Calculated properties

| crystal | symmetry | theory | remark | result |
|---|---|---|---|---|
| MgHfZn2 | I4/mmm | DFT-r2SCAN | - | mass density 8.01 g/cm³; decomposition energy (negative if stable) 19 meV atom⁻¹; atomization energy per atom 2.95 eV/atom; total DOS at the Fermi energy 0.33 per eV per atom |
| monoclinic Pd1 Te4 | P21/c, No. 14 | r2SCAN+rVV10 | - | mean atomic volume 28 Å3/atom |
| monoclinic Co1 Ge3 Mn1 Te9 Zn4 | Cm, No. 8 | DFT-HSE06 | - | mean atomic volume 29 Å3/atom |
| MnFe3Sc4O12 | P31m | r2SCAN+U | the magnetic order is undecided | net magnetic moment μ 0.0 μB/atom |